We ran hybrid DFT (HSE06) on a tantalum substitutional on silicon (Ta_{Si}) in zincblende Ge₀.₅Si₀.₅ [F4̄3m] and found that its zero phonon line (hole capture at charge -1) is 0.67 eV, its relaxation energy (hole capture at charge -1) is 0.08 eV, its mean phonon energy (hole capture at charge -1) is 31 meV, its lower bound on the Huang Rhys factor (hole capture at charge -1) is 2.7, its classical barrier to nonradiative capture (hole capture at charge -1) is 1.05 eV and its emission peak if radiative (hole capture at charge -1) is 0.59 eV.
When a silicon interstitial (Siᵢ) in ordered Mg₀.₇₅Cd₀.₂₅Te [P4̄3m] (ordered alloy) is calculated with hybrid DFT (HSE06) (remark: a lower state may be missing; a charge may not be stable; this method missed its lab check on levels), the zero phonon line (hole capture at charge 0) is 1.43 eV, the relaxation energy (hole capture at charge 0) is 0.45 eV, the mean phonon energy (hole capture at charge 0) is 24 meV, the lower bound on the Huang Rhys factor (hole capture at charge 0) is 18.7, the classical barrier to nonradiative capture (hole capture at charge 0) is 0.54 eV and the emission peak if radiative (hole capture at charge 0) is 0.98 eV.